A neutral vacancy on the N sublattice ($\mathrm{V_{N}}$) (next to 3 Si and 1 Zn) in ZnSiN$_{2}$ (R3m, no. 160) (vs. pure elements, 28 atoms/cell) was studied in PET-OMat-S+D3(BJ) (machine-learned potential), where its defect formation energy equals 4.50 eV.
A neutral vacancy on the P sublattice ($\mathrm{V_{P}}$) (site 1 of 2) in Ti$_{5}$CP$_{4}$ (C2/m, no. 12) (vs. pure elements, 30 atoms/cell) was studied in MACE-MPA-0 (machine-learned potential), where its defect formation energy equals 1.81 eV.
A neutral vacancy on the Sn sublattice ($\mathrm{V_{Sn}}$) in Sn$_{3}$In (Pm$\bar{3}$m, no. 221) (32-site supercell, μ_In at the In-rich limit) was studied in PET-OMAD-S (machine-learned potential), where its defect formation energy equals 0.48 eV.
A neutral Cu interstitial in Na2O (Fm-3m) (48-atom cell, O-rich) was studied in r2SCAN+rVV10, where its defect formation energy equals 3.68 eV.
A neutral Mo vacancy (next to 3 S and 3 Se) in Mo2SSe3 (P3m1) (24-atom cell, from the pure elements) was studied in MACE-MPA-0 (machine-learned potential) (remark: doubtful: it includes the strain energy of another functional's geometry), where its defect formation energy equals 4.36 eV.
Within PET-OMat-S (machine-learned potential), neutral antisite Pt on the Ge sublattice ($\mathrm{Pt_{Ge}}$) in PtGe$_{2}$ (Pnnm, no. 58) (24-site supercell, μ_Ge at the Ge-rich limit) is found to have a defect formation energy of 1.61 eV.
Within GGA-PBE, a neutral vacancy on the Ge sublattice ($\mathrm{V_{Ge}}$) (site 1 of 4) in Ge$_{2}$SiN$_{4}$ (Pm, no. 6) (vs. pure elements, 42 atoms/cell) is found to have a defect formation energy of 8.76 eV.
Within GGA-PBEsol, a neutral Ti vacancy in TiSiO4 (F-43m) (24-atom cell, from the pure elements) is found to have a defect formation energy of 17.29 eV.
A neutral Au vacancy (8-fold site) in La2Pd5Au5 (P-3m1) (36-atom cell, from the pure elements) was studied in GGA-PBE, where its defect formation energy equals 0.84 eV.
Neutral antisite Te on the Mo sublattice ($\mathrm{Te_{Mo}}$) in TaMoTe$_{4}$ (P$\bar{6}$m2, no. 187) (vs. pure elements, 24 atoms/cell) was studied in vdW-DF-C09 (remark: doubtful: it includes the strain energy of another functional's geometry), where its defect formation energy equals 3.47 eV.
Within GGA-PBEsol, a neutral vacancy on the P sublattice ($\mathrm{V_{P}}$) (site 2 of 4) in In$_{3}$Al$_{2}$P$_{4}$As (Cm, no. 8) (vs. pure elements, 30 atoms/cell) is found to have a defect formation energy of 2.73 eV.
Within GGA-PBEsol, neutral antisite Al on the Mo sublattice ($\mathrm{Al_{Mo}}$) in TaNbMo$_{2}$Al$_{12}$ (Pmmm, no. 47) (vs. pure elements, 32 atoms/cell) is found to have a defect formation energy of 1.96 eV.
Within DFT-LDA, a neutral vacancy on the Li sublattice ($\mathrm{V_{Li}}$) (2-fold site) in α-Li$_{3}$N (32-site supercell, μ_N at the N-rich limit) (remark: doubtful: it includes the strain energy of another functional's geometry) is found to have a defect formation energy of 2.35 eV.
Neutral antisite C on the N sublattice ($\mathrm{C_{N}}$) in TaNbCN (P3m1, no. 156) (vs. pure elements, 36 atoms/cell) was studied in GGA-PBEsol, where its defect formation energy equals 1.48 eV.
Within SevenNet-l3i5+D3(BJ) (machine-learned potential), a neutral O vacancy (next to 2 Mg and 2 Zr) in Mg2ZrO4 (Imma) (28-atom cell, from the pure elements) is found to have a defect formation energy of 7.25 eV.
Within PET-MAD-S 1.6 (machine-learned potential), a neutral native Li interstitial ($\mathrm{Li_{i}}$) in 1T-LiTiS$_{2}$ (vs. pure elements, 36 atoms/cell) is found to have a defect formation energy of -0.17 eV.
Within GGA-PBEsol, a neutral Ge vacancy in GeSi3 (P-4m2) (64-atom cell, Si-rich) is found to have a defect formation energy of 3.46 eV.
A neutral Al vacancy in V2AlC MAX phase (P63/mmc) (32-atom cell, from the pure elements) was studied in r²SCAN (remark: doubtful), where its defect formation energy equals 3.15 eV.
Neutral interstitial H ($\mathrm{H_{i}}$) in Cr (Im$\bar{3}$m, no. 229) (vs. pure elements, 32 atoms/cell) was studied in r²SCAN, where its defect formation energy equals 0.65 eV.
Within GGA-PBE, a neutral vacancy on the O sublattice ($\mathrm{V_{O}}$) (site 4 of 6) in MgZn$_{2}$O$_{3}$ (Cm, no. 8) (vs. pure elements, 36 atoms/cell) is found to have a defect formation energy of 3.72 eV.
Within r²SCAN, neutral antisite P on the As sublattice ($\mathrm{P_{As}}$) in CrPAs (C2/m, no. 12) (vs. pure elements, 36 atoms/cell) (remark: doubtful: it includes the strain energy of another functional's geometry) is found to have a defect formation energy of -0.39 eV.
Within GGA-PBEsol, a neutral O vacancy (site 5 of 10) in kyanite (Al2SiO5) (P-1) (32-atom cell, from the pure elements) is found to have a defect formation energy of 6.96 eV.
Within SevenNet-0+D3(BJ) (machine-learned potential), a neutral Pb-on-Sn antisite in BaPbSn2O6 (Amm2) (30-atom cell, from the pure elements) is found to have a defect formation energy of 2.83 eV.
Within MACE-MPA-0+D3(BJ) (machine-learned potential), neutral antisite Al on the In sublattice ($\mathrm{Al_{In}}$) in MgInAlO$_{4}$ (Imma, no. 74) (vs. pure elements, 28 atoms/cell) is found to have a defect formation energy of -3.89 eV.
A neutral vacancy on the Se sublattice ($\mathrm{V_{Se}}$) in WTaS$_{2}$Se$_{2}$ (P$\bar{6}$m2, no. 187) (vs. pure elements, 24 atoms/cell) was studied in PBE+D3(BJ), where its defect formation energy equals 2.53 eV.
Within RPBE, a neutral vacancy on the Cu sublattice ($\mathrm{V_{Cu}}$) in NaCuSe (P4/nmm, no. 129) (vs. pure elements, 24 atoms/cell) (remark: doubtful: it includes the strain energy of another functional's geometry) is found to have a defect formation energy of -0.15 eV.
A neutral As-on-Al antisite in Al2PAs (P-4m2) (32-atom cell, from the pure elements) was studied in WC (remark: doubtful: it includes the strain energy of another functional's geometry), where its defect formation energy equals 2.38 eV.
A neutral vacancy on the Sr sublattice ($\mathrm{V_{Sr}}$) in SrSi$_{2}$ (R$\bar{3}$m, no. 166) (36-site supercell, μ_Si at the Si-rich limit) was studied in GGA-PBEsol, where its defect formation energy equals 1.41 eV.
A neutral Sn-on-Se antisite (next to 2 Sn and 1 Zr) in ZrSnS2Se2 (Pm) (24-atom cell, from the pure elements) was studied in SevenNet-l3i5 (machine-learned potential) (remark: doubtful: it includes the strain energy of another functional's geometry), where its defect formation energy equals 0.73 eV.
Neutral interstitial O ($\mathrm{O_{i}}$) in Y$_{3}$InN$_{4}$ (Cmmm, no. 65) (vs. pure elements, 32 atoms/cell) was studied in GGA-PBEsol, where its defect formation energy equals -0.38 eV.
Neutral antisite Sb on the As sublattice ($\mathrm{Sb_{As}}$) in InGa$_{3}$As$_{2}$Sb$_{2}$ (Amm2, no. 38) (vs. pure elements, 32 atoms/cell) was studied in r2SCAN+rVV10 (remark: doubtful: it includes the strain energy of another functional's geometry), where its defect formation energy equals 0.15 eV.
A neutral vacancy on the P sublattice ($\mathrm{V_{P}}$) (site 6 of 6) in InGaP$_{2}$ (P3m1, no. 156) (vs. pure elements, 36 atoms/cell) was studied in PBE+D3 (remark: doubtful: it includes the strain energy of another functional's geometry), where its defect formation energy equals 2.30 eV.